Calculated properties

Formula & Case & Method & Remark & Si-H bond distance [Å] & Bonded Si–Si distance [Å] & r(Si_surf–N_ads) [Å] \\
\hline
silicon (100) surface in the 2×1 reconstruction with one hydrogen atom bonded to each dimer atom & surface Si atom (bonded to H and 2 Si, and to N of the adsorbate; 0.1 Å above the adsorbate-free surface's top heavy atom) beside reacted Sn(NMe2)4 (split into C6H18N3Sn (on Si) and C2H6N (on Si)), at a coverage of 0.85/nm² & r2SCAN+rVV10 & other products may be lower & 1.51 & 2.35 & 1.74 \\